Ru(cyclo[C(CHCH3)CHCHCHCH])(dmpd) adsorbed on Ru(10-11), dmpd: 2,4-dimethylpentadienyl by rev-vdW-DF2 (remark: close to its periodic image, so may depend on the cell's size; some starts fell apart, so it may be short-lived) => net Bader charge of the adsorbate -1.00 e, adsorption-induced work function shift Δφ for a surface area of 1.59 nm² per adsorbate -1.20 eV, highest-frequency harmonic mode of the adsorbate 3095 cm⁻¹
Co(0001) with adsorbed CHCHC by rev-vdW-DF2 => net Bader charge of the adsorbate -0.89 e, adsorption-induced work function shift Δφ for a surface area of 0.85 nm² per adsorbate -0.42 eV, highest-frequency harmonic mode of the adsorbate 3002 cm⁻¹
Mo(111) with adsorbed CH3C(O)2CHC(CH3)O by rev-vdW-DF2 => net Bader charge of the adsorbate -1.95 e, adsorption-induced work function shift Δφ for a surface area of 1.2 nm² per adsorbate -0.39 eV, highest-frequency harmonic mode of the adsorbate 3033 cm⁻¹
Mo(NH)I adsorbed on Mo/N-terminated β-Mo2N(001) by rev-vdW-DF2 (remark: the program warned about an electronic state) => net Bader charge of the adsorbate -0.59 e, adsorption-induced work function shift Δφ for a surface area of 1.08 nm² per adsorbate -0.19 eV, highest-frequency harmonic mode of the adsorbate 3404 cm⁻¹
HfCp(NMe2)3 adsorbed on hydroxylated hexagonal La2O3(0001), with 10.0 OH per nm², non-dissociative adsorption, θ = 0.83 nm⁻² by r²SCAN+rVV10 (remark: one of several forms of this termination; the surface is metastable, as it has a lower form) => net Bader charge of the adsorbate -0.03 e, vacuum level shift upon adsorption 0.75 eV
CH3C(C)CH2 adsorbed on the Si-terminated TaSi2(10-12) surface by rev-vdW-DF2 (remark: the surface itself rearranges) => net Bader charge of the adsorbate -1.81 e, adsorption-induced work function shift Δφ for a surface area of 1.53 nm² per adsorbate -0.42 eV, highest-frequency harmonic mode of the adsorbate 3019 cm⁻¹
SiHCl3 over W(110) half covered by a (2×1) O adlayer in threefold hollows, non-dissociative adsorption, θ = 0.88 nm⁻² by r²SCAN+rVV10 (remark: at best metastable, as a reacted form is lower in r2SCAN+rVV10) => net Bader charge of the adsorbate 0.01 e, ΔΦ -0.26 eV
CCN adsorbed on the Si-terminated CoSi2(111) surface by rev-vdW-DF2 => net Bader charge of the adsorbate -1.90 e, adsorption-induced work function shift Δφ for a surface area of 1.12 nm² per adsorbate 0.12 eV, highest-frequency harmonic mode of the adsorbate 1829 cm⁻¹
AlMe2(OiPr) adsorbed on bare RuAl(110), coverage 1.00 per nm², intact by r²SCAN+rVV10 (remark: at best metastable, as a reacted form is lower in r2SCAN+rVV10) => net Bader charge of the adsorbate 0.08 e, ΔΦ -0.89 eV
pyridine adsorbed on bare wurtzite ZnO(10-10), non-dissociative adsorption, θ = 0.75 nm⁻² by r²SCAN+rVV10 => net Bader charge of the adsorbate 0.11 e, vacuum level shift upon adsorption -1.16 eV
(CH3)3CNH adsorbed on the Al-terminated Al3Ta(110) surface by rev-vdW-DF2 => net Bader charge of the adsorbate -0.92 e, adsorption-induced work function shift Δφ for a surface area of 1.4 nm² per adsorbate -0.38 eV, highest-frequency harmonic mode of the adsorbate 3252 cm⁻¹
SF6 adsorbed on amorphous Al2O3 with 7.2 F per nm², coverage 0.90 per nm², intact by r²SCAN+rVV10 (remark: one small patch, and a learned potential made the glass; the surface is metastable, as it has a lower form) => net Bader charge of the adsorbate -0.01 e, vacuum level shift upon adsorption -0.58 eV
atomic H adsorbed on Al/Ni-terminated NiAl(110) precovered with 5.3 CH3 per nm², surface cell area 0.94 nm² by rev-vdW-DF2 => net Bader charge of the adsorbate -0.41 e, Δφ on adsorption -0.05 eV, highest-frequency harmonic mode of the adsorbate 1140 cm⁻¹
N2 adsorbed on bare TiN(100), coverage 0.86 per nm², intact by r²SCAN+rVV10 (remark: the program warned about an electronic state) => net Bader charge of the adsorbate -0.22 e, ΔΦ 0.21 eV
pyridine adsorbed on fluorinated monoclinic ZrO2(-111), with 18.0 F per nm², non-dissociative adsorption, θ = 0.75 nm⁻² by r²SCAN+rVV10 (remark: the surface is metastable, as it has a lower form; a bond of the surface opens) => net Bader charge of the adsorbate 0.16 e, vacuum level shift upon adsorption -1.11 eV
Ni(111) with adsorbed CHCHCHCHCHC by rev-vdW-DF2 => net Bader charge of the adsorbate -0.87 e, adsorption-induced work function shift Δφ for a surface area of 0.85 nm² per adsorbate -0.99 eV, highest-frequency harmonic mode of the adsorbate 3029 cm⁻¹
CH3N(CH2)CH3* on Al/Rh-terminated RhAl(110) by rev-vdW-DF2 => net Bader charge of the adsorbate -0.37 e, adsorption-induced work function shift Δφ for a surface area of 1.01 nm² per adsorbate -0.97 eV, highest-frequency harmonic mode of the adsorbate 3015 cm⁻¹
Mg(EtCp)2 adsorbed on bare Cu(111), non-dissociative adsorption, θ = 0.67 nm⁻² by r²SCAN+rVV10 (remark: at best metastable, as a reacted form is lower in r2SCAN+rVV10) => net Bader charge of the adsorbate 0.06 e, ΔΦ -0.97 eV
SiH3(NiPr2) adsorbed on hydroxylated monoclinic HfO2(-111), with 2.3 terminal OH and 2.3 bridging OH per nm², coverage 0.76 per nm², intact by r²SCAN+rVV10 => net Bader charge of the adsorbate 0.23 e, vacuum level shift upon adsorption -0.29 eV
atomic H on N-precovered Rh(111) (4.0 N/nm²), surface cell area 1.01 nm² by rev-vdW-DF2 => net Bader charge of the adsorbate -0.13 e, Δφ on adsorption 0.00 eV, highest-frequency harmonic mode of the adsorbate 1149 cm⁻¹
CH3C(CH)O* on the Si-terminated RhSi(011) surface (MnP structure type, axes b < a < c) by rev-vdW-DF2 => net Bader charge of the adsorbate -1.10 e, adsorption-induced work function shift Δφ for a surface area of 1.58 nm² per adsorbate -0.47 eV, highest-frequency harmonic mode of the adsorbate 3060 cm⁻¹
InCp adsorbed on amorphous InGaZnO4 with 6.9 OH per nm², coverage 0.86 per nm², intact by r²SCAN+rVV10 (remark: partly dissociated, with a bond stretched by over 18%; one small patch, and a learned potential made the glass; the surface is metastable, as it has a lower form) => net Bader charge of the adsorbate 0.17 e, vacuum level shift upon adsorption -0.18 eV
HCO adsorbed on Al/Ir-terminated IrAl(110) by rev-vdW-DF2 => net Bader charge of the adsorbate -0.60 e, adsorption-induced work function shift Δφ for a surface area of 1.02 nm² per adsorbate -0.13 eV, highest-frequency harmonic mode of the adsorbate 2893 cm⁻¹
H2O adsorbed on bare zinc-blende ZnS(110), non-dissociative adsorption, θ = 0.82 nm⁻² by r²SCAN+rVV10 => net Bader charge of the adsorbate 0.02 e, vacuum level shift upon adsorption -0.13 eV
acetylacetone (enol) adsorbed on 4H-SiC(0001), with one H on each top Si atom, coverage 1.02 per nm², intact by r²SCAN+rVV10 => net Bader charge of the adsorbate -0.02 e, vacuum level shift upon adsorption -0.20 eV
AlMe3 adsorbed on β-Si3N4(0001) with 6.0 Si-H and 6.0 NH per nm², non-dissociative adsorption, θ = 0.67 nm⁻² by r²SCAN+rVV10 => net Bader charge of the adsorbate 0.02 e, vacuum level shift upon adsorption 0.62 eV
benzene adsorbed on α-cristobalite SiO2(101) with 2.4 OSiMe3 and 2.4 OH per nm², non-dissociative adsorption, θ = 0.61 nm⁻² by r²SCAN+rVV10 (remark: one of several forms of this termination) => net Bader charge of the adsorbate 0.01 e, vacuum level shift upon adsorption 0.01 eV
SiI2OC(CH3)(CHC(CH3)(O)) adsorbed on Si-terminated NiSi2(111) by rev-vdW-DF2 => net Bader charge of the adsorbate -1.46 e, adsorption-induced work function shift Δφ for a surface area of 1.54 nm² per adsorbate -0.01 eV, highest-frequency harmonic mode of the adsorbate 3071 cm⁻¹
SiH3SiH adsorbed on Ni-terminated δ-Ni2Si(100) (axes b < a < c) by rev-vdW-DF2 => net Bader charge of the adsorbate 0.21 e, adsorption-induced work function shift Δφ for a surface area of 1.05 nm² per adsorbate -0.04 eV, highest-frequency harmonic mode of the adsorbate 2070 cm⁻¹
Co(CH3CH(CH2)NC(CH3)NCH(CH3)CH3) adsorbed on Co/Si-terminated CoSi(100) by rev-vdW-DF2 => net Bader charge of the adsorbate -0.91 e, adsorption-induced work function shift Δφ for a surface area of 1.56 nm² per adsorbate -0.84 eV, highest-frequency harmonic mode of the adsorbate 3036 cm⁻¹
Si2Cl6 adsorbate on a hydroxylated TiO2(001) anatase surface with a terminal OH coverage of 4.7 per nm², non-dissociative adsorption, θ = 0.78 nm⁻² by r²SCAN+rVV10 (remark: the real surface's reconstruction is left out) => net Bader charge of the adsorbate 0.15 e, vacuum level shift upon adsorption 0.15 eV
NH3 on unpassivated, bare Al(111), non-dissociative adsorption, θ = 0.91 nm⁻² by r²SCAN+rVV10 (remark: some Bader basins are ill defined) => net Bader charge of the adsorbate -0.06 e